Simulation summary

C on N's site with added H near the interface of Al2O3 on GaN(0001), N-face GaN(000-1)/Al2O3, interface no. 2, 6.1 Å on the GaN side; r²SCAN (remark: one site in one model; shallow levels aren't counted); defect charge q stable over the whole GaN bandgap: 0.00 e